DFT results

PBE run on tetragonal VFeN2 (vanadium iron nitride) (P-4m2) (remark: doubtful: it includes the strain energy of another functional's geometry) finished: heat of formation = -0.40 eV atom⁻¹
PBEsol run on rhombohedral Ti4VN5 (titanium vanadium nitride) (R-3m), +0.75% biaxial strain in the (11-20) plane finished: average volume per atom = 9.2 Å3/atom
PBE run on tetragonal Fe-Pt-Ni compound Fe2PtNi9 (P4/mmm) finished: net magnetization = 0.97 μB/atom
PET-MAD-S 1.6 (machine-learned potential) run on tetragonal Ni6SbTe2 (I4mm), +2% biaxial strain in the (110) plane finished: average volume per atom = 15.5 Å3/atom
PBEsol run on Cd2SSe, sheet finished: mean nearest-neighbour distance = 2.663 Å, thickness between the outermost atoms = 3.128 Å, lattice parameter a = 3.790 Å, average Cd-site bond length (3 nearest neighbors) = 2.697 Å
PBEsol run on VN (P63/mmc) finished: wavenumber of the lowest-lying optical phonon at the Brillouin zone centre (negative if imaginary) = 292.1 1/cm
PBEsol+D3(BJ) run on rhombohedral BaCdC2O6 (R-3m) finished: heat of formation = -1.88 eV atom⁻¹
HSE06 run on rhombohedral Al2TeSe (R3m) finished: computed Eg = 1.60 eV
PET-OMat-S (machine-learned potential) run on rhombohedral InGaPAs (R3m) finished: wavenumber of the lowest-lying optical phonon at the Brillouin zone centre (negative if imaginary) = 52.37 1/cm
PBE run on orthorhombic AuFeOTe (Cmme) finished: longest center-to-vertex distance in the Te coordination polyhedron = 2.878 Å
MACE-MPA-0 (machine-learned potential) run on trigonal CdHgSeTe (P3m1) finished: G_VRH = 12.59 GPa, Young's modulus E in the Hill approximation = 33.75 GPa, C11 = 55.01 GPa, C12 = 31.90 GPa, C13 = 21.44 GPa, C33 = 58.50 GPa
r²SCAN run on orthorhombic ZrTiSi4 (zirconium titanium silicide) (F222) finished: average volume per atom = 15.4 Å3/atom
PBE run on monoclinic Pd-Fe compound PdFe3 (C2/m), on the lattice of MnFe3 finished: mean nearest-neighbour distance = 2.368 Å, average Pd-site bond length (12 nearest neighbors) = 2.546 Å
PBE run on orthorhombic SnGe2SeTe2 (Imm2), +3.6% biaxial strain in the (001) plane (remark: doubtful: the gap is so narrow that the bands may be crossed or inverted) finished: computed direct gap Eg,dir = 0.046 eV
GFN1-xTB (tight binding) run on monoclinic In3Ga2AlP6 (indium gallium aluminum phosphide) (Cm), +2% uniaxial strain along [100], other dimensions held finished: energy relative to the unstrained structure = 3.781 meV per atom, uniaxial stress (tension positive) = 2.495 GPa
LDA run on fcc silver (remark: doubtful) finished: density of states within about 0.2 eV of the Fermi energy = 0.256 states/eV per atom
WC run on rhombohedral CdZn4Se5 (cadmium zinc selenide) (R3m), -1.5% biaxial strain in the (0001) plane finished: hole effective mass (harmonic mean over directions) = 0.320 m₀
PBE+U run on cubic YCr4Mn3O12 (yttrium chromium manganese oxide) (Im-3) finished: computed band gap on the k-point mesh, which may exceed the true gap (0 if below 0.1 eV) = 1.58 eV
MACE-MPA-0 (machine-learned potential) run on rhombohedral Zr-Mo-Ga-Sn compound Zr3Mo3GaSn (R3), +2.25% uniaxial strain along [1-100] finished: energy relative to the unstrained structure = 4.710 meV per atom, uniaxial stress (tension positive) = 3.650 GPa
HSE06@PBE run on monoclinic Cs2PbSe3 (cesium lead selenide) (C2/m), at 6 GPa finished: computed Eg = 0.62 eV
rSCAN run on orthorhombic SiSn (Fmmm) finished: wavenumber of the lowest-lying optical phonon at the Brillouin zone centre (negative if imaginary) = 73.48 1/cm
LAK run on In2GaP3 (Cm) finished: computed Eg = 1.78 eV
PBE+D3(BJ) run on Ge2S3Se (P3m1) finished: G_VRH = 22.51 GPa, Young's modulus E in the Hill approximation = 56.79 GPa, C11 = 131.9 GPa, C12 = 48.00 GPa, C13 = 14.42 GPa, C33 = 32.87 GPa
PBEsol run on orthorhombic AgCd2InS4 (silver cadmium indium sulfide) (Pmn21) finished: computed Eg = 0.70 eV
PBEsol run on monoclinic Nb3AsP2 (C2), -1.6% biaxial strain in the (001) plane finished: average volume per atom = 15.7 Å3/atom
PET-MAD-S 1.6 (machine-learned potential) run on CdPb5O6, sheet, -0.5% uniaxial strain in its plane, at right angles to a shortest lattice vector finished: energy relative to the unstrained structure = 0.027 meV per atom, uniaxial stress as force per unit width (positive for tension) = -0.044 N/m
r²SCAN run on tetragonal Cs2PbCdBr6 (cesium lead cadmium bromide) (P4/mmm) finished: hole effective mass (harmonic mean over directions) = 0.229 m₀
PBE run on rhombohedral AgInTe2 (silver indium telluride) (R3m), -1.6% biaxial strain in the (11-20) plane finished: computed Eg = 0.00 eV; vs measured: unstrained AgInTe2 (chalcopyrite, I-42d): band gap 0.97 eV (300 K)
PET-OMat-S (machine-learned potential) run on hexagonal La2Mn2I (lanthanum manganese iodide) (P-6m2) finished: C44 = 23.21 GPa, νH = 0.253, vL (polycrystal) = 3.349 km s⁻¹, transverse wave speed cT in a polycrystalline solid = 1.927 km s⁻¹, θD from the mean sound velocity = 212.1 K
rSCAN run on rhombohedral Ga2TeSe (R3m) (remark: doubtful: it includes the strain energy of another functional's geometry) finished: heat of formation = -0.54 eV atom⁻¹
PBEsol run on CdBr2 (cadmium bromide), sheet, +1.5% biaxial strain in its plane (remark: without LO-TO splitting) finished: highest-frequency Γ mode without LO–TO splitting = 172 1/cm
PBE run on Na3Li3Sb2 (P3m1) finished: ρ_calc = 2.783 g/cm3, mean nearest-neighbour distance = 2.943 Å, lattice parameter a = 5.064 Å, lattice parameter c = 8.955 Å, average Sb-site bond length (11 nearest neighbors) = 3.136 Å